| compound | case | method | remark | Bader charge on the reacting Si atom in the transition state [e] | Bader charge on the reacting O atom in the transition state [e] | Bader charge on the reacting Sn atom in the transition state [e] | Bader charge on the reacting Cl atom in the transition state [e] |
|---|---|---|---|---|---|---|---|
| dried a-SiO<sub>2</sub> with strained, exposed Si sites and 1.4 free OH/nm² | reaction SnCl4 → SnCl3* + Cl*, 1.45 nm² cell | r2SCAN+rVV10 | an unconfirmed saddle; one patch of a glass that a learned potential made; the slab has a lower form | 3.28 | -1.62 | 2.14 | -0.56 |